With PBEsol, we obtain for the Fe₂Sb₃ (10-11) surface (R-3c, rhombohedral) (5.2 Å thick film) a net magnetic moment of 0.50 μB/atom.

With r²SCAN, we obtain for a neutral phosphorus antisite on the indium site (next to 1 P and 4 Sb) in ordered InP₀.₅Sb₀.₅ (P-1, triclinic) (36-atom supercell, referenced to the pure elements) a formation energy of 0.56 eV.

With HSE06, we obtain for CoFeNi₄Pt₄ (P4mm, tetragonal) a theoretical band gap of 0.00 eV.

Calculations on Ga2Al3N4P (I-4m2) with HSE06 (remark: doubtful: it includes the strain energy of another functional's geometry) yield a formation energy of -0.96 eV/atom.

Calculations on nickel-site copper in ilmenite-type nickel(II) titanate (Cu doping level: 25%) with r²SCAN (remark: not the ground state) yield a lattice constant a of 5.028 Å, a lattice constant c of 13.74 Å, a mean distance from the doped site to its 6 nearest neighbours of 2.083 Å and a change in volume per atom of 0.277 %.

With r²SCAN+SOC, we obtain for CuPt₁₄Ta (P4/mmm, tetragonal) a formation energy of -0.23 eV/atom.

With PET-MAD-S 1.6+D3(BJ) (machine-learned potential), we obtain for Br2ICl (C2/m) a formation energy of -0.34 eV/atom.

Calculations on AgAl₂Cu₈Pt (P1, triclinic) with r²SCAN yield a lattice constant a of 3.660 Å, a lattice constant b of 3.752 Å and a lattice constant c of 11.37 Å.

Experiment gives P3Ti4 (I-43d) a = 7.425 Å (cubic). Calculations on P₃Ti₄ (I-43d, cubic) with r²SCAN yield a lattice constant a of 7.412 Å.

Calculations on a neutral vacant titanium site in BiTi₃ (Pm-3n, cubic) (Ti-rich environment, 32 atoms per supercell) with PBEsol yield a formation energy of 1.20 eV.

Calculations on the AgBa₂LiP₂ (11-20) surface (P-6m2, hexagonal) (8.9 Å thick film) with N12 yield an electron affinity of 2.01 eV.

Calculations on the F₇RbTl₂ (100) surface (Cmmm, orthorhombic) (13.8 Å thick film) with r²SCAN yield a surface energy of 0.33 J/m2.

Calculations on the BaPdSr₂ (001) surface (Cmcm, orthorhombic) (10.4 Å thick film) with PBEsol yield a work function of 2.50 eV.

Calculations on HfP₃Rh₆Si (P-6, hexagonal) with MS-B86bl yield a density of states within about 0.4 eV of the Fermi level of 0.440 states/eV per atom.

With SevenNet-l3i5 (machine-learned potential), we obtain for Si₄TiV (F222, orthorhombic) a lowest optical phonon at the zone centre (negative if imaginary) of 129.8 cm⁻¹.

Calculations on the (010) surface of PbSnSTe (P21/m) (10.8 Å film) with PBEsol yield an electron affinity of 4.03 eV.

With r²SCAN, we obtain for indium-site tin in Ag₇Au₃In₂ (P2/m, monoclinic) (1/4 substitution) a lattice constant a of 3.928 Å, a lattice constant b of 4.137 Å, a lattice constant c of 14.71 Å, a mean distance from the doped site to its 8 nearest neighbours of 2.873 Å and a change in volume per atom of 0.139 %.

Calculations on the In₄Mg₄Sn (001) surface (I4/mmm, tetragonal) (8.8 Å thick film) with PBEsol yield a density of states within about 0.2 eV of the Fermi level of 0.534 states/eV per atom.

With PBEsol, we obtain for neutral interstitial carbon in AgAuSb (F-43m, cubic) (24-atom supercell, referenced to the pure elements) a formation energy of 5.33 eV.

With r²SCAN, we obtain for Hf₂Mn₂Si₄VZr (Cm, monoclinic) a mean distance from Zr to its 8 nearest neighbours of 2.840 Å and a mean distance from V to its 8 nearest neighbours of 2.800 Å.

Calculations on the CoIr₃ (11-20) surface (P-6m2, hexagonal) (4.0 Å thick film) with r²SCAN yield a theoretical band gap of 0.00 eV.

Calculations on Br₅ClCs₂Ti (I4mm, tetragonal) with r²SCAN (remark: doubtful) yield a hole mass (harmonic mean over directions) of 1.333 m_e.

Calculations on As₂AuLaZn (P3m1, trigonal) with r²SCAN yield a density of states within about 0.2 eV of the Fermi level of 0.046 states/eV per atom.

Calculations on a neutral Ga vacancy (site 2 of 4) in In4Ga4As3Sb5 (P1) (32-atom cell) with WC yield a theoretical gap between filled and empty levels of 0.000 eV.

Calculations on the O₅TiV₂ (001) surface (Cmcm, orthorhombic) (4.9 Å thick film) with HSE06 yield a net magnetic moment of 0.50 μB/atom.

With PBEsol, we obtain for the CaPPt₃ (100) surface (I4mm, tetragonal) (8.0 Å thick film) a density of states within about 0.2 eV of the Fermi level of 0.388 states/eV per atom.

With GAM, we obtain for ordered Hg₀.₇₅Zn₀.₂₅Se (I-42m, tetragonal) a theoretical band gap of 0.00 eV.

With HSE06, we obtain for a neutral Sr vacancy (next to 6 Au and 6 Ga) in Sr3Mg2Au4Ga2 (P-3m1) (44-atom cell, from the pure elements) (remark: doubtful: it includes the strain energy of another functional's geometry) a formation energy of 2.99 eV.

With r²SCAN+D4, we obtain for the bismuth oxyselenide (001) surface (C2/c, monoclinic) (11.5 Å thick film) (remark: doubtful: it includes the strain energy of another functional's geometry) a surface energy of 0.63 J/m2.

Calculations on the Cu₂Hf₂Pd (100) surface (P4/mbm, tetragonal) (13.6 Å thick film) with r²SCAN+SOC yield a work function of 3.77 eV.

Calculations on the (110) surface of BaZn2 (Imma) (4.2 Å film) with AM05 yield a density of states within about 0.2 eV of the Fermi level of 0.540 states/eV per atom.

Calculations on cobalt-site palladium in CoGaIrV (F-43m, cubic) (1/8 substitution) with r²SCAN+rVV10 yield a density of states within about 0.4 eV of the Fermi level of 0.442 states/eV per atom, a spin polarisation near the Fermi level of 68.76 %, a net spin moment of the cell of 17 μB and a largest spin moment on one atom of 1.682 μB.